Calculated properties

crystal; case; functional; remark; result
Si(110) with a full top-site H termination (one H per top Si atom) after adsorbing 3.2 HF per nm²; removal of one surface atom as SiF4(g), 1.25 nm² cell; r²SCAN+rVV10; "not checked against measurements; a rebuilt layer, which a real surface needn't reach; an upper bound"; removal energy (at the easiest site found, with any ligands taken from the surface) 1.18 eV
TiN(100) (clean surface); "Mo(C6H6)2 adsorbed on a full inhibitor layer of acetylacetone (enol) (bound by Hacac → C5H7O2* + ½ H2; 3.4 per nm²), less one molecule per cell,, 1.78 nm² cell"; r²SCAN+rVV10; "not checked against measurements; a structure isn't fully relaxed; its electronic state is in doubt"; molecular adsorption energy (negative if bound) -0.53 eV